Computed values

crystal; symmetry; system; theory; nearest B–Ir separation [Å]; distance from B to the nearest ideal Ir lattice site [Å]
Ir; Fm-3m; interstitial B, most stable site, B next to 6 Ir; DFT (r2SCAN); 2.05; 1.93